Relaxed structures from a DFT study of these cases:
- WOCl4 adsorbed on a full inhibitor layer of butanethiol (bound by BuSH → C4H9S* + ½ H2; 5.6 per nm²) on bare TiN(100)
- the reaction [C4H9S]* + WOCl4 → Cl* + [C4H9S]WOCl3 at a full inhibitor layer of butanethiol (bound by BuSH → C4H9S* + ½ H2; 5.6 per nm²) on bare TiN(100)
- WOCl4 adsorbed on a full inhibitor layer of butanethiol (bound by BuSH → C4H9S* + ½ H2; 5.6 per nm²), less one molecule per cell, on bare TiN(100)
- the reaction [C4H9S]* + WOCl4 → Cl* + [C4H9S]WOCl3* at a full inhibitor layer of butanethiol (bound by BuSH → C4H9S* + ½ H2; 5.6 per nm²), less one molecule per cell, on bare TiN(100)
- the reaction WOCl4 → WOCl3* + Cl* at a full inhibitor layer of butanethiol (bound by BuSH → C4H9S* + ½ H2; 5.6 per nm²), less one molecule per cell, on bare TiN(100)

They can include metastable forms and reference structures, such as a clean host or a free molecule. Learned potentials proposed many of the starting structures, and made any amorphous part.

A slab (C32ClH72N80S8Ti80), relaxed in r2SCAN+rVV10 with the first 80 atoms held:
273
Lattice="13.3585 0 0 0 13.3585 0 0 0 30" pbc="T T F"
N 0 0 6
N 6.679 0 6
Ti 4.676 0.668 6
Ti 11.355 0.668 6
N 2.672 1.336 6
N 9.351 1.336 6
Ti 0.668 2.004 6
Ti 7.347 2.004 6
N 5.343 2.672 6
N 12.023 2.672 6
Ti 3.34 3.34 6
Ti 10.019 3.34 6
N 1.336 4.008 6
N 8.015 4.008 6
Ti 6.011 4.676 6
Ti 12.691 4.676 6
N 4.008 5.343 6
N 10.687 5.343 6
Ti 2.004 6.011 6
Ti 8.683 6.011 6
N 0 6.679 6
N 6.679 6.679 6
Ti 4.676 7.347 6
Ti 11.355 7.347 6
N 2.672 8.015 6
N 9.351 8.015 6
Ti 0.668 8.683 6
Ti 7.347 8.683 6
N 5.343 9.351 6
N 12.023 9.351 6
Ti 3.34 10.019 6
Ti 10.019 10.019 6
N 1.336 10.687 6
N 8.015 10.687 6
Ti 6.011 11.355 6
Ti 12.691 11.355 6
N 4.008 12.023 6
N 10.687 12.023 6
Ti 2.004 12.691 6
Ti 8.683 12.691 6
Ti 0 0 8.112
Ti 6.679 0 8.112
N 4.676 0.668 8.112
N 11.355 0.668 8.112
Ti 2.672 1.336 8.112
Ti 9.351 1.336 8.112
N 0.668 2.004 8.112
N 7.347 2.004 8.112
Ti 5.343 2.672 8.112
Ti 12.023 2.672 8.112
N 3.34 3.34 8.112
N 10.019 3.34 8.112
Ti 1.336 4.008 8.112
Ti 8.015 4.008 8.112
N 6.011 4.676 8.112
N 12.691 4.676 8.112
Ti 4.008 5.343 8.112
Ti 10.687 5.343 8.112
N 2.004 6.011 8.112
N 8.683 6.011 8.112
Ti 0 6.679 8.112
Ti 6.679 6.679 8.112
N 4.676 7.347 8.112
N 11.355 7.347 8.112
Ti 2.672 8.015 8.112
Ti 9.351 8.015 8.112
N 0.668 8.683 8.112
N 7.347 8.683 8.112
Ti 5.343 9.351 8.112
Ti 12.023 9.351 8.112
N 3.34 10.019 8.112
N 10.019 10.019 8.112
Ti 1.336 10.687 8.112
Ti 8.015 10.687 8.112
N 6.011 11.355 8.112
N 12.691 11.355 8.112
Ti 4.008 12.023 8.112
Ti 10.687 12.023 8.112
N 2.004 12.691 8.112
N 8.683 12.691 8.112
Ti 4.686 0.646 10.218
Ti 11.364 0.659 10.21
N 2.677 1.339 10.236
Ti 0.666 1.999 10.232
Ti 7.364 2.018 10.238
N 12.024 2.679 10.243
Ti 3.366 3.364 10.23
Ti 10.013 3.352 10.236
N 1.334 4.005 10.239
Ti 6 4.669 10.246
Ti 12.679 4.704 10.218
Ti 2 6.001 10.218
Ti 8.692 6.012 10.241
Ti 4.687 7.319 10.244
Ti 11.329 7.341 10.233
N 2.671 8.011 10.244
Ti 0.65 8.701 10.211
Ti 7.329 8.67 10.241
Ti 3.337 10.02 10.218
Ti 10.035 10.03 10.229
Ti 6.029 11.351 10.228
Ti 12.679 11.361 10.231
Ti 2.008 12.671 10.2
Ti 8.668 12.689 10.237
N 6.682 0.008 10.266
N 9.359 1.334 10.274
N 5.35 2.659 10.271
N 8.012 4.017 10.281
N 4.002 5.345 10.26
N 10.686 5.343 10.267
N 6.68 6.665 10.287
N 13.35 6.695 10.268
N 9.339 8.028 10.274
N 5.335 9.344 10.268
N 12.019 9.349 10.265
N 1.327 10.692 10.26
N 8.019 10.675 10.273
N 4.018 12.007 10.259
N 10.68 12.033 10.267
N 0.01 13.355 10.263
N 4.613 0.617 12.25
N 11.435 0.699 12.232
Ti 2.673 1.33 12.216
Ti 12.043 2.68 12.24
Ti 2.667 8.01 12.238
N 0.713 8.715 12.231
N 10.081 10.06 12.25
N 2.067 12.706 12.227
N 7.421 2.038 12.292
N 10.02 3.324 12.342
Ti 1.333 4.01 12.251
N 5.939 4.622 12.284
N 12.718 4.687 12.303
N 1.956 6.024 12.276
N 8.739 6.051 12.261
Ti 13.33 6.718 12.347
N 11.3 7.338 12.293
N 7.269 8.64 12.296
N 3.264 9.993 12.256
N 12.634 11.335 12.304
N 6.067 11.382 12.279
Ti 4.029 11.966 12.35
N 8.62 12.665 12.298
Ti 6.666 0.028 12.376
Ti 9.374 1.327 12.379
N 0.68 2.005 12.397
Ti 5.353 2.649 12.373
N 3.341 3.316 12.368
Ti 8.033 4.031 12.404
Ti 6.66 6.644 12.406
N 4.674 7.35 12.401
Ti 9.341 8.043 12.382
Ti 5.334 9.346 12.38
Ti 12.052 9.345 12.403
Ti 1.317 10.735 12.375
Ti 8.022 10.68 12.378
Ti 10.687 12.061 12.375
Ti 0.031 13.353 12.373
Ti 3.979 5.335 12.466
Ti 10.716 5.34 12.475
H 1.256 4.817 14.391
S 10.298 0.167 14.493
S 6.13 1.386 14.513
S 7.627 5.419 14.519
S 12.979 8.327 14.545
S 8.93 9.5 14.498
S 4.872 10.601 14.517
S 0.95 12.217 14.523
H 2.391 3.452 14.699
Cl 10.992 5.024 14.765
S 3.497 5.583 14.825
H 3.9 0.503 14.87
H 2.705 9.588 14.87
C 2.089 4.453 15.031
H 6.773 8.663 15.18
H 12.14 11.405 15.195
H 8.103 12.775 15.15
H 5.699 4.221 15.357
H 10.883 7.552 15.437
C 4.778 0.684 15.506
C 3.611 9.706 15.478
H 13.077 3.469 15.714
H 4.001 8.703 15.679
C 7.729 8.829 15.687
C 13.086 11.591 15.715
C 9.048 12.949 15.675
C 6.606 4.631 15.801
H 5.11 13.059 15.849
C 11.743 8.071 15.86
H 8.106 7.852 15.996
H 0.103 10.623 16.058
H 9.387 11.983 16.058
H 7.203 3.795 16.179
H 11.413 9.072 16.158
H 0.896 2.308 16.311
H 3.98 2.508 16.338
H 8.528 1.553 16.369
C 1.527 4.363 16.441
H 12.449 0.117 16.538
C 0.445 3.289 16.514
H 5.726 6.46 16.497
H 7.15 10.715 16.537
H 2.776 11.371 16.541
C 4.421 1.568 16.691
H 1.125 5.338 16.732
H 12.551 6.297 16.74
C 8.869 0.603 16.795
C 3.274 10.424 16.776
C 6.266 5.604 16.918
C 7.553 9.755 16.88
C 12.881 12.533 16.891
H 2.534 0.631 17.137
H 2.34 4.138 17.139
H 9.545 6.791 17.136
C 12.316 7.319 17.051
H 1.484 9.295 17.134
H 5.339 1.845 17.222
H 9.839 0.799 17.265
H 8.534 9.963 17.327
H 4.201 10.678 17.303
H 0.495 12.779 17.336
H 7.189 5.995 17.358
H 13.257 7.787 17.356
H 6.915 13.274 17.367
H 4.519 4.53 17.525
H 5.67 8.904 17.474
H 10.996 11.706 17.521
C 3.473 0.862 17.655
C 2.391 9.575 17.682
C 7.877 0.126 17.849
C 13.071 3.261 17.847
H 10.365 5.402 17.817
H 12.294 2.494 17.85
H 2.905 8.634 17.909
C 6.63 9.158 17.937
H 3.909 13.254 17.934
H 12.589 4.222 18.043
C 5.41 4.954 17.998
C 10.107 6.446 18.006
C 11.983 11.906 17.954
C 11.356 7.288 18.242
H 12.394 10.929 18.238
H 7.052 8.212 18.291
H 8.22 12.532 18.268
H 5.956 4.113 18.441
H 11.069 8.316 18.494
H 7.349 2.102 18.563
H 2.764 2.647 18.667
H 0.394 3.053 18.676
H 4.423 6.763 18.657
H 5.978 11.047 18.787
H 1.508 11.232 18.767
H 11.419 0.396 18.942
C 3.202 1.677 18.911
H 9.44 6.48 18.871
C 7.687 1.143 18.965
C 2.029 10.293 18.974
C 4.993 5.934 19.085
H 11.893 6.9 19.114
C 6.405 10.095 19.115
C 11.839 12.779 19.193
H 8.627 1.324 19.493
H 4.129 1.865 19.459
H 2.926 10.536 19.549
H 2.512 1.16 19.582
H 5.864 6.359 19.591
H 1.381 9.684 19.607
H 7.347 10.319 19.623
H 6.951 0.807 19.698
H 12.812 12.953 19.662
H 4.369 5.453 19.841
H 5.726 9.657 19.85
H 11.188 12.316 19.937
